Task: estimate the PBEsol ΔSCF on r2SCAN geometries result for a Sc–O defect pair (Sc_Si–O_C) in 4H-SiC (4H polytype, charge -1, on the C site with 4 Si at 1.88 to 1.90 Å and the Si site with 4 C at 1.88 to 1.89 Å, atom: Si with 1 O at 1.67 Å and 3 C at 1.84 to 1.89 Å, 1.7 Å from the defect) (remark: such values missed their lab check; the frozen core may make Si's shifts 10 to 20% too large).
Answer: core-level Si 2p binding-energy shift (relative to the same site in the perfect crystal) 0.42 eV and core-level Si 2p binding-energy shift (relative to the mean over Si's sites in the perfect crystal) 0.40 eV

Q: What does r2SCAN ΔSCF on HSE06 geometries give for a Si atom (bonded to 4 Si at 2.35 to 2.54 Å; 4.2 Å from the defect's centre; 6.6 Å into the Si from the other interface) at interstitial H (charge -1; 8.9 Å into the Si from the interface) in a stack of SiO2 film on the Si(001) substrate (remark: atoms' shifts narrowly missed their lab check; one small model of the interface; the frozen core made Si's shifts 12% too large in test molecules)?
A: The core-level Si 2p binding-energy shift (relative to the same atom without the defect) is -0.75 eV.

Q: What does HSE06 ΔSCF give for a Si atom (bonded to 3 C at 1.85 to 1.92 Å; 1.9 Å from the defect's centre; 5.6 Å into the 4H-SiC from the interface) at a C vacancy (charge 0; 5.6 Å into the 4H-SiC from the interface) in a stack of SiO2-covered 4H-SiC(1-100) (remark: atoms' shifts narrowly missed their lab check; one small model of the interface; the frozen core made Si's shifts 12% too large in test molecules)?
A: The core-level Si 2p binding-energy shift (relative to the same atom without the defect) is -0.54 eV.

Q: What does HSE06 ΔSCF give for a Si atom (bonded to 3 O at 1.61 to 1.63 Å and 1 Si at 2.38 Å; 1.3 Å from the defect's centre; 2.3 Å into the amorphous SiO2 from the SiO2/HfO2 interface nearest the channel's upper face) at an O vacancy (charge 0; 2.1 Å into the amorphous SiO2 from the SiO2/HfO2 interface nearest the channel's upper face) in a stack of HfO2/SiO2 on Si(001) (remark: atoms' shifts narrowly missed their lab check; one small model of the interface; the frozen core made Si's shifts 12% too large in test molecules; includes this model's interface dipole)?
A: The core-level Si 2p binding-energy shift (relative to the mean line inside the Si without the defect) is 3.00 eV.

Task: estimate the r2SCAN ΔSCF on HSE06 geometries result for a Si atom (bonded to 2 O at 1.62 to 1.63 Å, 1 N at 1.72 Å and 1 Si at 2.43 Å; 1.2 Å from the defect's centre; 0.2 Å into the amorphous Si3N4 from the interface) at an O vacancy (charge 0; 0.3 Å into the amorphous Si3N4 from the interface) in a stack of SiO2 on the Si3N4 substrate (remark: atoms' shifts narrowly missed their lab check; one small model of the interface; the frozen core made Si's shifts 12% too large in test molecules).
Answer: core-level Si 2p binding-energy shift (relative to the mean line inside the amorphous Si3N4 without the defect) 0.14 eV

Q: What does r2SCAN ΔSCF on HSE06 geometries give for a Si atom (bonded to 1 H at 1.48 Å, 2 N at 1.73 to 1.75 Å and 1 Si at 2.41 Å; bonded to the added H; 0.2 Å into the amorphous Si3N4 from the interface) at interstitial H (charge -1; 0.8 Å into the Si from the interface) in a stack of Si3N4 film on the Si(001) substrate (remark: atoms' shifts narrowly missed their lab check; one small model of the interface; the frozen core made Si's shifts 12% too large in test molecules)?
A: The core-level Si 2p binding-energy shift (relative to the same atom without the defect) is -1.23 eV.

Q: What does PBEsol ΔSCF on HSE06 geometries give for a Si atom (bonded to 3 O at 1.66 to 1.71 Å and 1 Hf at 3.08 Å; 1.3 Å from the defect's centre; 0.7 Å into the amorphous SiO2 from the interface) at an O vacancy (charge 0; 0.6 Å into the amorphous SiO2 from the interface) in a stack of monoclinic HfO2(001) on amorphous SiO2 (remark: atoms' shifts narrowly missed their lab check; one small model of the interface; the frozen core made Si's shifts 12% too large in test molecules)?
A: The core-level Si 2p binding-energy shift (relative to the mean line inside the amorphous SiO2 without the defect) is -2.03 eV, the initial-state part of the Si 2p shift (relative to the mean line inside the amorphous SiO2 without the defect) is -1.02 eV and the final-state (screening) part of the Si 2p shift (relative to the mean line inside the amorphous SiO2 without the defect) is -1.01 eV.